formula, system, theory, remark, As–As distance between the attacked center and the leaving atom [angstrom], internuclear distance r between the attacked arsenic and the chlorine of the attacking molecule [angstrom], d(Cl_molecule–H_transferred) [angstrom], d(As_leaving–H_transferred) [angstrom]
a-As2Se3, "reaction As-As + HCl → As-Cl + H-As of one molecule with one As-As bond, at one 2.5 Å bond picked as typical, with the attacked As bonded to 2 Se and 1 As, and the leaving As to 2 Se and 1 As at angles of 89° and 101° to the bond, in the product", r²SCAN+rVV10, a learned potential made the glass, 4.64, 2.20, 2.60, 1.54